Simulation summary

DFT (r2SCAN) predicts that K<sub>2</sub>Sr<sub>2</sub>AsPO<sub>8</sub> in Amm2 (same cell size and shape as Sr<sub>2</sub>Ag<sub>2</sub>AsPO<sub>8</sub>) (remark: without LO-TO splitting) has a highest optical phonon frequency at Γ of 1109 cm^-1.